First-principles data

We ran rev-vdW-DF2 on the band of the torsion of OH bonded to Si (one mode per cell) at the reacting site after the step O-H* + Hf(OEt)4 → O-Hf(OEt)3* + EtOH on (101) surface of α-cristobalite SiO<sub>2</sub> with 4.9 Q³ silanols/nm² (slab model with a cell area of 1.6 nm²) (remark: such values missed their lab check in r2SCAN+rVV10; the product may have lower forms) and found that its band position (harmonic approximation) is 857 cm⁻¹.